According to MACE-MPA-0 (machine-learned potential), LaO8Si2Ta(100) surface (I-4m2, No. 119) (10.3 Å film) has a γ_surf of 0.4 J/m2.
At the DFT (PBE) level, a W_Nb center in C3NbTa2 (C2/m, No. 12) (1 in 5) shows a lattice parameter a of 5.477 angstrom, a lattice constant b of 9.494 angstrom, a cell parameter along the c axis of 3.162 angstrom, an average bond length at the dopant site (6 nearest neighbors) of 2.228 angstrom and a lattice volume change on a per-atom basis of -0.498 %.
According to r2SCAN meta-GGA, HfZr4 (P-6m2, No. 187) has a DOS near EF (about ±0.4 eV) of 0.983 states/eV per atom.
At the r2SCAN meta-GGA level, CSi (Imm2, No. 44) (under +2.25% of biaxial strain in the (110) plane) shows a computed largest energy gap near the Fermi level of 1.588 eV and a computed HOMO-LUMO gap of 1.588 eV. In the lab, unstrained CSi (4H) shows a band gap of 3.2 eV (approximate value).
According to DFT (PBEsol), the (001) surface of FeB-type YNi (Pnma) (10.8 Å film) has a γ_surf of 1.4 J/m2.
At the HSEsol level, the (11-20) surface of CdHgSSe (R3m) (6.3 Å film) shows an electron affinity χ of 4.0 eV.
According to DFT (PBE), ullmannite-type PdSbSe(001) surface (6.3 Å film) has an ionization potential (IP) of 4.7 eV.
According to LDA+U, a sheet of CrMn2O6 (Cmce) (2 layers) has an electron affinity χ of 7.8 eV.
At the DFT (PBEsol) level, a Mn_Fe center (site 1 of 2) in C14 Fe2Sc (P6_3/mmc, No. 194) (12.5% Mn) shows a DOS near EF (about ±0.4 eV) of 0.987 states/eV per atom, an electron spin polarization in an energy window around EF of 3.01 %, a total spin magnetic moment of the cell of 8.504 μB and a highest spin magnetic moment among all atomic sites of 1.336 μB.
At the DFT (PBE) level, L10 FeNi(101) surface (8.2 Å film) shows a work function of 4.9 eV.
According to DFT (PBEsol), Ge4Se2SnTe3(010) surface (Cm, No. 8) (6.2 Å film) has an electron affinity χ of 4.3 eV.
At the DFT (PBEsol) level, a neutral V_Zn center (next to 1 Se and 3 Te) in SeTeZn2 (P3m1, No. 156) (under +3% of biaxial strain in the (0001) plane, 36-atom cell, from the pure elements) shows a formation energy of 2.5 eV.